Calculated properties

formula; symmetry; case; functional; remark; effective mass of electrons [m_0]
MgZn2O3; I-4m2; +4.5% strain along [001], no Poisson relaxation; DFT (PBEsol); -; 0.21
HfSiC2; R3m; -; DFT (PBEsol); doubtful; 0.46